* CaFe2O4-type strontium indate: r2SCAN r2SCAN phonon thermal conductivity in the a direction at 300 K from Boltzmann transport theory 5.64 W/m-K, lattice thermal conductivity along the b axis at 300 K (BTE, r2SCAN) 10.53 W/m-K, lattice thermal conductivity along the c axis at 300 K (BTE, r2SCAN) 5.19 W/m-K, phonon mean-free-path at a normalised accumulated thermal conductivity of 0.5 at 300 K (Peierls–Boltzmann equation, r²SCAN) 34.5 nm, isotope-pure κ_ph at T = 300 K, averaged over directions (BTE, r2SCAN) 7.15 W/m-K, r2SCAN BTE 4ph share of heat-carrying phonon scattering at T = 300 K 4.3 %
* PZT 50/50 [#99]: DD-RSH-CAM with spin-orbit coupling calculated DD-RSH-CAM minimum direct gap minus fundamental gap 0.46 eV
* sulvanite-type copper tantalum telluride, gap: own, wavelength: 589, thickness: 500: r2SCAN with independent particles and HSEsol's gap polarization anisotropy of the absorption onset 0.00 eV, linear absorption coefficient at a wavelength of 589 nm 0.00 per μm, photovoltaic efficiency limit for an absorber thickness of 500 nm 11.1 %, ion-clamped dielectric constant within the independent-particle approximation (IPA) 8.99
* Sc3ReO (scandium rhenium oxide) [#12]: r2SCAN bulk elastic modulus 132 GPa
* GaV3O8 (gallium vanadium oxide) [#8]: Boltzmann equation in the hybrid HSE06 ratio of coherences' conductivity κ_C to total lattice thermal conductivity at 300 K (Boltzmann equation, HSE06) 11.26 %, average frequency-normalised phonon broadening at 300 K at the HSE06 level 2.8 %
* Cs2SnTe4 (cesium tin telluride) [#62]: HSE06+D3 calculated minimum direct band gap 1.27 eV, ρ 5.45 g/cc, E_compound − E_competing phases -5 meV atom⁻¹; vs measured: Cs2SnTe4 (orthorhombic): density = 5.04 g/cm³ (single crystal, calculated from lattice parameters, X-ray)
* Al2SiS [#122]: HSE06 magnetic moment 0.00 μ_B/atom
* CuMgInTe3 (copper magnesium indium telluride) [#122]: r2SCAN+rVV10 ρ 5.23 g/cc, E_compound − E_competing phases 17 meV atom⁻¹, crystal binding energy relative to isolated atoms 3.23 eV/atom
* MgV2O5 [Cmcm]: r2SCAN+U, at 300 K with vibrations r2SCAN+U volume at 300 K including vibrational effects 12.75 Å³ per atom
* gallium monoxide [#44]: r2SCAN clamped-ion permittivity ε_∞ computed with the r2SCAN functional 4.10
* Sc3MgAg4 intermetallic [#123]: PBEsol bulk elastic modulus 86 GPa
* sodium trihydroxozincate [#106], gap: HSE06, wavelength: 589, thickness: 500: r2SCAN+rVV10 with independent particles and HSE06's gap polarization anisotropy of the absorption onset 0.07 eV, linear absorption coefficient at a wavelength of 589 nm 0.00 per μm, photovoltaic efficiency limit for an absorber thickness of 500 nm 0.0 %, ion-clamped dielectric constant within the independent-particle approximation (IPA) 2.50, Abbe number 52.9
* La2MnTiO6 [P21/c]: r2SCAN (remark: with a line 86% as strong at 203 cm⁻¹) strongest IR peak position 348 cm-1
* La2Bi2O7 (lanthanum bismuth oxide) [#227]: Meep, on r2SCAN wire-grid polarizer extinction ratio at 248 nm 9.2 dB, wire-grid polarizer transmittance at 248 nm 70 %
* ScAg2In4 intermetallic [#139]: r2SCAN mean atomic volume 22.1 Å³ per atom
* Sc3Ti5N8 (scandium titanium nitride) [#166]: PBEsol magnetic moment 0.00 μ_B/atom
* MgCd2Se3 (magnesium cadmium selenide) [#44]: r2SCAN mean atomic volume 27.9 Å³ per atom
* Zr5O2 (zirconium oxide) [#12]: r2SCAN bulk resistivity at room temperature 64.8 uOhm cm
* SrLaFeSnO6 [#4]: r2SCAN+U formation energy -2.69 eV/atom
* Cd4BeTe5 (cadmium beryllium telluride) [#82]: TASK calculated difference between the minimum direct gap and the fundamental gap with the TASK functional 0.00 eV
* Mg4Pt2Ag intermetallic [#166]: r2SCAN formation energy -0.64 eV/atom
* ScGaO3 (scandium gallium oxide) [#62]: strained cells' stresses (r2SCAN) longitudinal elastic modulus (AMSET input) 334 GPa
* Ca6Mg2O (calcium magnesium oxide) [#225]: r2SCAN bulk elastic modulus 30 GPa
* VTe4 (vanadium telluride) [#124]: HSE06 calculated minimum direct band gap 0.64 eV, calculated band gap in the presence of spin-orbit coupling 0.26 eV
* Bi4InSe7 (bismuth indium selenide) [#164], (0001) slab: r2SCAN+rVV10 surface energy γ 0.15 J m-2
* ordered Mg0.5Hg0.5Se [#31], (010) slab: r2SCAN+rVV10 surface energy γ 0.32 J m-2
* Sc3NCl3 [#148]: r2SCAN spectral width of the transparent region above the lowest plasmon frequency 0.00 eV, width of the photon-energy interval showing hyperbolic behaviour 0.04 eV, CIELAB chroma C*_ab 8, L* value 54, a* value 6, CIELAB yellow-blue coordinate b* -4.5
* ScZnAl2 [P4/mmm]: r2SCAN magnetic moment 0.00 μ_B/atom
* CaSn4Te5 (calcium tin telluride) [#166], temperature: 900, bands: hse06, carriers: electrons, doping: 19: phonons at Γ and the response to a field (r2SCAN+rVV10) polar phonon effective energy ħω_eff 16 meV
* La3GaO6 [Cmc21], temperature: 300, bands: hse06, doping: 19: r2SCAN's bands fitted to HSE06's (with spin-orbit coupling) E_g used (HSE06+SOC, < 0 for band overlap) 5.47 eV
* quaternary Heusler MnCoNiSn [#216]: PBEsol, at 300 K with vibrations vibrationally corrected PBEsol equilibrium volume at 300 K 13.24 Å³ per atom
* AlB2-type manganese diboride, compare: mixture: RPBE against the same mixture relaxed again energy above the competing-phase mixture (RPBE) 62 meV atom⁻¹